Computed values

## TaReSi4 (C2/m), (100) surface, 15.8 Å film
DFT-PBE results
surface energy: 1.98 J/m2

## Hf₆Al₂CN (C2/m, No. 12), neutral aluminum vacancy, calculated in a cell of 30 atoms
DFT (r2SCAN) results
mean outward shift of the defect site's first shell of neighbours: -0.022 Å
largest shift of a host atom: 0.077 Å

## copper tin oxide CuSnO₂ (P4mm, No. 99), 2D slab, 3-layer slab
LDA+U results
remark: doubtful
work function: 5.41 eV

## MnSnGe (P4/nmm)
WC results
remark: not the ground state; doubtful: it includes the strain energy of another functional's geometry
energy of formation: 0.08 eV/atom

## intermetallic LiIrGa₂, (110) slab, ~8 Å thick, outermost Li replaced by Ag
DFT-PBEsol results
mean distance to the nearest neighbour: 2.568 Å
height between the outermost atoms: 7.199 Å
distance from a replaced site to the nearest atom of the rest of the film: 2.672 Å

## BN (P-6m2, No. 187), silicon incorporated on the nitrogen sublattice (site 1 of 2), site fraction 1/24
DFT (LDA) results
net spin moment of the cell: 1 μB
largest spin moment on one atom: 0.588 μB

## D019 YAl3 (P63/mmc)
rev-vdW-DF2 results
density of states within about 0.4 eV of the Fermi level: 0.332 states/eV per atom

## Mg2AsI (R3m), (11-20) surface, 6.6 Å film
hybrid DFT (HSE06) results
remark: doubtful: the cell's symmetry or starting geometry may have kept it from a lower structure
computed smallest direct gap: 2.004 eV